{"compound": "a 6-atom Ir cluster on a free monolayer of MoS2, with one top S in 16 missing", "system": "lowest heaped or upright form", "method": "r2SCAN+rVV10", "shortest Ir-Ir distance within the cluster [Å]": 2.42, "shortest distance to a surface S atom [Å]": 2.25, "net Bader charge on the cluster [e]": 0.16, "net Hirshfeld spin moment on the cluster [μB]": 1.7, "adhesion energy against the free cluster frozen in this shape (positive if bound) [eV]": 10.66}
{"compound": "a 6-atom Ir cluster on Cu(100)", "system": "lowest heaped or upright form", "method": "r2SCAN+rVV10", "shortest Ir-Ir distance within the cluster [Å]": 2.39, "shortest distance to a surface Cu atom [Å]": 2.45, "net Bader charge on the cluster [e]": -1.22, "net Hirshfeld spin moment on the cluster [μB]": 2.8, "adhesion energy against the free cluster frozen in this shape (positive if bound) [eV]": 14.48}
{"compound": "Ir_6 cluster on hydroxylated α-Al2O3(0001) with 15.3 bridging OH groups per nm²", "system": "lowest-energy 3D or upright configuration", "method": "r2SCAN+rVV10", "shortest Ir-Ir distance within the cluster [Å]": 2.30, "shortest distance to a surface O atom [Å]": 2.18, "net Bader charge on the cluster [e]": -0.16, "net Hirshfeld spin moment on the cluster [μB]": 0.0, "adhesion energy against the free cluster frozen in this shape (positive if bound) [eV]": 3.81}
{"compound": "4-atom Ir cluster supported on α-cristobalite SiO2(101) with a single-silanol density of 4.9 nm⁻²", "system": "lowest-energy 3D or upright configuration", "method": "r2SCAN+rVV10", "shortest Ir-Ir distance within the cluster [Å]": 2.28, "shortest distance to a surface O atom [Å]": 2.12, "net Bader charge on the cluster [e]": -0.03, "net Hirshfeld spin moment on the cluster [μB]": 2.0, "adhesion energy against the free cluster frozen in this shape (positive if bound) [eV]": 2.04}
{"compound": "Ir_2 cluster on the bare buckled-dimer Si(100) surface in its p(2×2) cell", "system": "putative ground state, reactive adsorption included", "method": "r2SCAN+rVV10", "remark": "may include a change of the surface itself; an atom lies within the surface; it reacts with the surface, and a lower structure may well be missing; the program warned about an electronic state", "shortest Ir-Ir distance within the cluster [Å]": 2.74, "shortest distance to a surface Si atom [Å]": 2.28, "net Hirshfeld spin moment on the cluster [μB]": 0.2, "adhesion energy against the free cluster frozen in this shape (positive if bound) [eV]": 11.08}
{"compound": "Ir2/Ag(111)", "system": "most stable horizontal arrangement", "method": "r2SCAN+rVV10", "shortest Ir-Ir distance within the cluster [Å]": 2.34, "shortest distance to a surface Ag atom [Å]": 2.64, "net Bader charge on the cluster [e]": -0.44, "net Hirshfeld spin moment on the cluster [μB]": 3.0, "adhesion energy against the free cluster frozen in this shape (positive if bound) [eV]": 4.80}
{"compound": "Ir2/Al(111)", "system": "putative ground state, reactive adsorption included", "method": "r2SCAN+rVV10", "remark": "it reacts with the surface, and a lower structure may well be missing", "shortest Ir-Ir distance within the cluster [Å]": 2.81, "shortest distance to a surface Al atom [Å]": 2.31, "net Hirshfeld spin moment on the cluster [μB]": 0.0, "adhesion energy against the free cluster frozen in this shape (positive if bound) [eV]": 11.69}
{"compound": "Ir_2 on TiN(111) whose next N layer is fully replaced by NH", "system": "lowest-energy 3D or upright configuration", "method": "r2SCAN+rVV10", "remark": "an idealized termination", "shortest Ir-Ir distance within the cluster [Å]": 2.21, "shortest distance to a surface N atom [Å]": 2.08, "net Bader charge on the cluster [e]": 0.06, "net Hirshfeld spin moment on the cluster [μB]": 0.0, "adhesion energy against the free cluster frozen in this shape (positive if bound) [eV]": 2.76}
{"compound": "2-atom Ir cluster on bare hexagonal La2O3(0001)", "system": "putative ground state, reactive adsorption included", "method": "r2SCAN+rVV10", "remark": "may include a change of the surface itself; it reacts with the surface, and a lower structure may well be missing", "shortest Ir-Ir distance within the cluster [Å]": 2.27, "shortest distance to a surface O atom [Å]": 1.85, "net Bader charge on the cluster [e]": -0.33, "net Hirshfeld spin moment on the cluster [μB]": 0.0, "adhesion energy against the free cluster frozen in this shape (positive if bound) [eV]": 4.29}
{"compound": "Ir6/W(110)", "system": "lowest-energy 3D or upright configuration", "method": "r2SCAN+rVV10", "shortest Ir-Ir distance within the cluster [Å]": 2.52, "shortest distance to a surface W atom [Å]": 2.43, "net Bader charge on the cluster [e]": -3.50, "net Hirshfeld spin moment on the cluster [μB]": 0.6, "adhesion energy against the free cluster frozen in this shape (positive if bound) [eV]": 25.75}
{"compound": "6-atom iridium cluster supported on β-Si3N4(10-10) bearing 4.5 NH2 and 4.5 NH per square nanometre", "system": "lowest-energy 3D or upright configuration", "method": "r2SCAN+rVV10", "remark": "may include a change of the surface itself; an atom lies within the surface", "shortest Ir-Ir distance within the cluster [Å]": 2.33, "shortest distance to a surface N atom [Å]": 2.16, "net Bader charge on the cluster [e]": -0.61, "net Hirshfeld spin moment on the cluster [μB]": 2.0, "adhesion energy against the free cluster frozen in this shape (positive if bound) [eV]": 6.36}
{"compound": "Ir_5 cluster on the clean GaN(10-10) surface", "system": "lowest-energy 3D or upright configuration", "method": "r2SCAN+rVV10", "shortest Ir-Ir distance within the cluster [Å]": 2.36, "shortest distance to a surface N atom [Å]": 2.08, "net Bader charge on the cluster [e]": -0.10, "net Hirshfeld spin moment on the cluster [μB]": 3.0, "adhesion energy against the free cluster frozen in this shape (positive if bound) [eV]": 9.56}
{"compound": "2-atom Ir cluster on hydroxylated monoclinic HfO2(-111), with 2.3 terminal OH and 2.3 bridging OH per nm²", "system": "putative ground state, reactive adsorption included", "method": "r2SCAN+rVV10", "remark": "it reacts with the surface, and a lower structure may well be missing", "shortest Ir-Ir distance within the cluster [Å]": 2.54, "shortest distance to a surface O atom [Å]": 1.92, "net Bader charge on the cluster [e]": -0.04, "net Hirshfeld spin moment on the cluster [μB]": 0.0, "adhesion energy against the free cluster frozen in this shape (positive if bound) [eV]": 4.85}
{"compound": "Ir_3 cluster on the clean NiAl(110) surface", "system": "most stable horizontal arrangement", "method": "r2SCAN+rVV10", "shortest Ir-Ir distance within the cluster [Å]": 2.50, "shortest distance to a surface Al atom [Å]": 2.35, "net Bader charge on the cluster [e]": -3.46, "net Hirshfeld spin moment on the cluster [μB]": 0.0, "adhesion energy against the free cluster frozen in this shape (positive if bound) [eV]": 11.75}
{"compound": "a 5-atom Ir cluster on bare AlN(10-10)", "system": "lowest flat-lying form", "method": "r2SCAN+rVV10", "shortest Ir-Ir distance within the cluster [Å]": 2.40, "shortest distance to a surface N atom [Å]": 1.97, "net Bader charge on the cluster [e]": -1.59, "net Hirshfeld spin moment on the cluster [μB]": 4.6, "adhesion energy against the free cluster frozen in this shape (positive if bound) [eV]": 12.87}
{"compound": "Ir_5 cluster on the clean RuAl(110) surface", "system": "lowest-energy 3D or upright configuration", "method": "PBEsol", "shortest Ir-Ir distance within the cluster [Å]": 2.50, "shortest distance to a surface Al atom [Å]": 2.43, "net Bader charge on the cluster [e]": -1.90, "net Hirshfeld spin moment on the cluster [μB]": 0.0, "adhesion energy against the free cluster frozen in this shape (positive if bound) [eV]": 15.45}
{"compound": "Ir3 cluster adsorbed on monolayer WS2", "system": "lowest-energy 3D or upright configuration", "method": "r2SCAN+rVV10", "shortest Ir-Ir distance within the cluster [Å]": 2.42, "shortest distance to a surface S atom [Å]": 2.19, "net Bader charge on the cluster [e]": 0.20, "net Hirshfeld spin moment on the cluster [μB]": 2.5, "adhesion energy against the free cluster frozen in this shape (positive if bound) [eV]": 4.34}
{"compound": "a 2-atom Ir cluster on Rh(111)", "system": "lowest heaped or upright form", "method": "PBEsol", "shortest Ir-Ir distance within the cluster [Å]": 2.18, "shortest distance to a surface Rh atom [Å]": 2.42, "net Bader charge on the cluster [e]": -0.08, "net Hirshfeld spin moment on the cluster [μB]": 0.5, "adhesion energy against the free cluster frozen in this shape (positive if bound) [eV]": 5.21}
{"compound": "Ir_5 cluster on an h-BN monolayer", "system": "most stable horizontal arrangement", "method": "r2SCAN+rVV10", "remark": "the flat form isn't level", "shortest Ir-Ir distance within the cluster [Å]": 2.25, "shortest distance to a surface B atom [Å]": 2.24, "net Bader charge on the cluster [e]": -0.02, "net Hirshfeld spin moment on the cluster [μB]": 1.0, "adhesion energy against the free cluster frozen in this shape (positive if bound) [eV]": 1.73}
{"compound": "cluster of 3 Ir atoms on bare CoSi2(111) ending in Si-Co-Si", "system": "putative ground state, reactive adsorption included", "method": "r2SCAN+rVV10", "remark": "it reacts with the surface, and a lower structure may well be missing", "shortest Ir-Ir distance within the cluster [Å]": 2.74, "shortest distance to a surface Si atom [Å]": 2.25, "net Bader charge on the cluster [e]": -3.29, "net Hirshfeld spin moment on the cluster [μB]": 0.3, "adhesion energy against the free cluster frozen in this shape (positive if bound) [eV]": 18.11}
{"compound": "Ir_3 on a bare (110)-oriented rutile TiO2 substrate", "system": "most stable horizontal arrangement", "method": "r2SCAN+rVV10", "remark": "depends on the slab's thickness", "shortest Ir-Ir distance within the cluster [Å]": 2.40, "shortest distance to a surface O atom [Å]": 2.04, "net Bader charge on the cluster [e]": 0.55, "net Hirshfeld spin moment on the cluster [μB]": 1.1, "adhesion energy against the free cluster frozen in this shape (positive if bound) [eV]": 5.61}
{"compound": "Ir5/Ta(110)", "system": "most stable horizontal arrangement", "method": "r2SCAN+rVV10", "shortest Ir-Ir distance within the cluster [Å]": 2.79, "shortest distance to a surface Ta atom [Å]": 2.45, "net Bader charge on the cluster [e]": -5.00, "net Hirshfeld spin moment on the cluster [μB]": 0.0, "adhesion energy against the free cluster frozen in this shape (positive if bound) [eV]": 32.76}
{"compound": "Ir4/Ru(0001)", "system": "most stable horizontal arrangement", "method": "r2SCAN+rVV10", "shortest Ir-Ir distance within the cluster [Å]": 2.54, "shortest distance to a surface Ru atom [Å]": 2.39, "net Bader charge on the cluster [e]": -0.98, "net Hirshfeld spin moment on the cluster [μB]": 0.0, "adhesion energy against the free cluster frozen in this shape (positive if bound) [eV]": 15.73}
{"compound": "3-atom Ir cluster on bare C54-TiSi2(001)", "system": "putative ground state, reactive adsorption included", "method": "r2SCAN+rVV10", "remark": "may include a change of the surface itself; it reacts with the surface, and a lower structure may well be missing; the thin slab distorts; the surface is metastable, as it has a lower form", "shortest Ir-Ir distance within the cluster [Å]": 2.58, "shortest distance to a surface Si atom [Å]": 2.21, "net Bader charge on the cluster [e]": -5.60, "net Hirshfeld spin moment on the cluster [μB]": 0.0, "adhesion energy against the free cluster frozen in this shape (positive if bound) [eV]": 19.09}
{"compound": "adsorbed Ir3 cluster on the basal plane of monolayer 1T-SnS2", "system": "putative ground state, reactive adsorption included", "method": "r2SCAN+rVV10", "remark": "it reacts with the surface, and a lower structure may well be missing; the program warned about an electronic state", "shortest Ir-Ir distance within the cluster [Å]": 2.80, "shortest distance to a surface S atom [Å]": 2.20, "net Bader charge on the cluster [e]": 0.15, "net Hirshfeld spin moment on the cluster [μB]": 0.5, "adhesion energy against the free cluster frozen in this shape (positive if bound) [eV]": 14.15}
{"compound": "a 6-atom Ir cluster on Pt(111)", "system": "lowest heaped or upright form", "method": "r2SCAN+rVV10", "shortest Ir-Ir distance within the cluster [Å]": 2.44, "shortest distance to a surface Pt atom [Å]": 2.56, "net Bader charge on the cluster [e]": 0.51, "net Hirshfeld spin moment on the cluster [μB]": 4.5, "adhesion energy against the free cluster frozen in this shape (positive if bound) [eV]": 14.75}